r2SCAN run on amorphous InGaZnO4 of low density (5.53 g/cm³), O atom (bonded to 1 In and 2 Ga; 3.07 Å from the defect) (the lower in shift of 2 such) at an O vacancy (charge 0; the missing O was bonded to 1 Ga and 2 Zn; nearest metals Ga at 1.4 Å, Zn at 1.8 Å, Ga at 2.9 Å, Zn at 3.1 Å and Ga at 3.8 Å) (remark: not checked against measurements; a learned potential made the glass; with the core hole its sign may differ) finished: O 1s binding energy shift without final-state effects, relative to the O average in the defect-free film = 0.03 eV, defect-induced initial-state shift in the O 1s binding energy of the same atom = 0.12 eV